First-principles data

compound, symmetry, case, theory, E_strain [meV atom⁻¹], τ_shear [GPa]
ordered Sn0.5Si0.5C, No. 186, [1-100]–[0001] shear strain: +3%, PET-OMat-S (machine-learned potential), 3.363, 2.709